crystal; case; theory; remark; result
interstitial O near the interface of amorphous HfO2 on monolayer MoS2; 5.5 Å into the amorphous HfO2 from interface 1, bonded to 1 Hf + 1 O at charge +1, bonded to 3 Hf at charge -2; r²SCAN+rVV10; "one site in one model; includes a wider rearrangement of the stack; the defect moves or rebonds away from this site; its depth differs with its charge; the same calculation in HSE06 missed its lab check"; "effective correlation energy U_eff at charge state 0 0.93 eV; effective correlation energy U_eff at charge state -1 -0.04 eV"
O_i in low-density a-InGaZnO4 (ρ = 5.53 g/cm³); at a site where it rests at charge 0 as a peroxide ion, with O bonded to Zn at 1.89 Å, In at 2.10 Å, and O bonded to Ga at 1.88 Å, Zn at 2.13 Å; DD-PBE0; "a learned potential made the glass; not checked against measurements, and a related check on crystals missed; a single hole may be bound too weakly; one site in one model"; effective correlation energy U -0.58 eV
V_N near the SiO2/Al0.25Ga0.75N interface on the polar faces of Al0.25Ga0.75N; Al0.25Ga0.75N (000-1) N-face against SiO2, interface 2, 5.9 Å into Al0.25Ga0.75N, site bonded to 2 Al + 2 Ga; HISS; "one site in one model; the same calculation in HSE06 missed its lab check"; effective correlation energy U_eff at charge state 0 0.10 eV
interstitial H near the interface of orthorhombic HfO2(100) on amorphous SiO2; 4.0 Å into the orthorhombic HfO2 from interface 2, bonded to 1 O at charge +1, bonded to 3 Hf at charge -2; r2SCAN; "one site in one model; the H stays a proton, with its electrons on the stack's own atoms; its depth differs with its charge; the same calculation in HSE06 missed its lab check"; effective correlation energy U_eff at charge state -1 3.79 eV
interstitial O near the interface of amorphous ZrO2 on amorphous Al2O3; 0.9 Å into the amorphous Al2O3 from interface 1, bonded to 2 Al + 1 Zr at charge +2, bonded to 3 Al at charge -2; r2SCAN; "one site in one model; the defect moves or rebonds away from this site; not converged with the cell's size; the same calculation in HSE06 missed its lab check"; effective correlation energy U_eff at charge state +1 -0.16 eV
O vacancy near the interface of monoclinic ZrO2(001) on amorphous SiO2; 0.6 Å from interface 2 in a-SiO2, coordinated by 1 Si and 1 Zr; HSE06; "one site in one model; not converged with the cell's size; this method missed its lab check"; effective correlation energy U_eff at charge state +1 -0.99 eV
O-vacancy defect near the SiO2/Si0.5Ge0.5(001) interface, Si0.5Ge0.5 strain-free; a-SiO2 side, 3.1 Å from interface 1, site with 2 Si nearest neighbors; r2SCAN; "one site in one model; not converged with the cell's size; the same calculation in HSE06 missed its lab check"; effective correlation energy U_eff at charge state +1 -1.86 eV
substitutional zinc (Zn_Hf) near the interface in an amorphous HfO2-on-InGa3Zn2O8 stack, both layers amorphous; a-HfO2 side, 1.3 Å from interface 2, site with 6 O nearest neighbors; HSE06; "one site in one model; a broken-symmetry spin state; this method missed its lab check"; effective correlation energy U_eff at charge state 0 0.61 eV
near-interface oxygen vacancy in a-La2O3/a-HfO2; a-La2O3 side, 3.5 Å from interface 1, site with 4 La nearest neighbors; HSE06; "one site in one model; includes a wider rearrangement of the stack; not converged with the cell's size; this method missed its lab check"; effective correlation energy U_eff at charge state 0 0.64 eV
near-interfacial Cl_i defect in an a-HfO2/a-InGaZn4O7 stack; 3.2 Å into the amorphous InGaZn4O7 from interface 2, bonded to 3 Hf + 1 In + 1 Zn at charge +3, bonded to 2 Zn at charge -1; HSE06; "one site in one model; not converged with the cell's size; this method missed its lab check"; effective correlation energy U_eff at charge state 0 -0.11 eV
P on Si's site near the interface of SiO2 on Si3N4; 0.9 Å into the amorphous SiO2 from interface 2, at a site bonded to 1 N + 3 O; HSE06; "one site in one model; this method missed its lab check"; effective correlation energy U_eff at charge state 0 -0.37 eV
V_N near the SiO2/GaN interface on the polar faces of GaN; 1.3 Å deep in GaN from interface 1, the Ga-polar (0001) face of GaN in contact with SiO2, 4-fold Ga coordinated; TASK; "one site in one model; the defect moves or rebonds away from this site; includes a wider rearrangement of the stack; a lower state of another sort isn't counted; not converged with the cell's size; the same calculation in HSE06 missed its lab check"; effective correlation energy U_eff at charge state +2 -0.22 eV
In vacancy in the interface region of Al2O3 on In-terminated InP(001); depth 3.5 Å into InP from interface 1 (top cation-terminated InP(001)/Al2O3 interface), bonded to 4 P; r2SCAN; "one site in one model; includes a wider rearrangement of the stack; the same calculation in HSE06 missed its lab check"; effective correlation energy U_eff at charge state -2 -0.59 eV
O vacancy near the amorphous Al2O3/β-Ga2O3(-201) interface; a-Al2O3 side, 3.7 Å from interface 1, site with 3 Al nearest neighbors; HISS; "one site in one model; a lower structure may be missing; the same calculation in HSE06 missed its lab check"; effective correlation energy U_eff at charge state +1 -0.19 eV
near-interfacial C_i defect in the Al2O3-on-4H-SiC(0001) structure; 0.7 Å into the amorphous Al2O3 from interface 1, the Si face, (0001), of 4H-SiC against Al2O3, bonded to 1 C + 3 Si at charge +2, bonded to 4 Si at charge -2; HSE06; "one site in one model; includes a wider rearrangement of the stack; the defect moves or rebonds away from this site; its depth differs with its charge; this method missed its lab check"; effective correlation energy U_eff at charge state +1 -1.77 eV
H_i near the o-Hf0.5Zr0.5O2(100)/a-Al2O3 interface; 0.9 Å into the orthorhombic Hf0.5Zr0.5O2 from interface 2, bonded to 1 O at charge +1, bonded to 1 Al + 1 Hf + 1 Zr at charge -1; TASK; "one site in one model; the H stays a proton, with its electrons on the stack's own atoms; the same calculation in HSE06 missed its lab check"; effective correlation energy U_eff at charge state 0 -3.70 eV
interstitial C near the interface of SiO2 on 4H-SiC(1-100); 1.1 Å into the amorphous SiO2 from interface 1, bonded to 1 C + 1 O at charge +2, bonded to 1 O + 2 Si at charge -2; r2SCAN; "one site in one model; includes a wider rearrangement of the stack; its rebonding leaves an atom further out short of a bond; the defect moves or rebonds away from this site; its depth differs with its charge; the same calculation in HSE06 missed its lab check"; "effective correlation energy U_eff at charge state +1 0.70 eV; effective correlation energy U_eff at charge state 0 0.77 eV"
interstitial H near the interface of Si3N4 on the polar faces of Al0.25Ga0.75N; within amorphous Si3N4, 0.1 Å from interface 2, where it meets the (000-1) nitrogen face of Al0.25Ga0.75N, attached to 1 N at charge +1 versus 1 Si at charge -1; HSE06; "one site in one model; the H stays a proton, with its electrons on the stack's own atoms; this method missed its lab check"; effective correlation energy U_eff at charge state 0 -1.01 eV
N on O's site near the interface of Al2O3 on GaN(0001); 2.7 Å into the amorphous Al2O3 from interface 1, the Ga face, (0001), of GaN against Al2O3, at a site bonded to 3 Al; r2SCAN; "one site in one model; includes a wider rearrangement of the stack; not converged with the cell's size; the same calculation in HSE06 missed its lab check"; effective correlation energy U_eff at charge state 0 1.46 eV
interstitial O in amorphous In-Ga-Zn oxide (In:Ga:Zn = 2:3:1); at a site where it rests at charge 0 as a peroxide ion, with O bonded to Ga at 1.97 Å, In at 2.33 Å, In at 2.57 Å, and O bonded to In at 2.28 Å, In at 2.43 Å; r2SCAN; "a learned potential made the glass; not checked against measurements, and a related check on crystals missed; a single hole may be bound too weakly; one site in one model"; effective correlation energy U -0.46 eV
O_i near the a-Al2O3/1L-MoS2 interface; interface 1, 2.1 Å into a-Al2O3, bonds to 1 Al + 1 O (q = +2) and to 2 Al + 1 H (q = -2); r²SCAN+rVV10; "one site in one model; includes a wider rearrangement of the stack; not converged with the cell's size; an unsure charge correction; its depth differs with its charge; the same calculation in HSE06 missed its lab check"; effective correlation energy U_eff at charge state +1 -1.14 eV